First-principles data

1. Ag2CuAl (C2/c): PBEsol (remark: doubtful) energy relative to the Cm order with 100% unlike pairs 3.152 meV/atom
2. CdSnO2 (I4mm, No. 107): PBE energy relative to the Cm order with 100% unlike pairs 17.20 meV/atom